Calculated properties

r²SCAN+rVV10 gives Ni2AuSn4 (R-3m) a mass density of 9.64 g/cm³, an E_hull (compound itself excluded from the hull) of -9 meV atom⁻¹, a cohesive energy Ec of 4.14 eV per atom and a density of states at the Fermi level of 0.34 per eV per atom. a hydrogen-like model (on r²SCAN+rVV10's band mass) predicts that a B_i center in rhombohedral BiSbTe3 (No. 160) (remark: a hydrogen-like estimate) has a donor level below the CBM of 0.00 eV. DFT-r2SCAN predicts that Zn2BeO3 (Cc) has a shear modulus μ of 69 GPa and an elastic modulus (E) of 181 GPa. DFT-HSE06 predicts that cubic Na3SbSe4 has a calculated min. direct gap of 1.93 eV.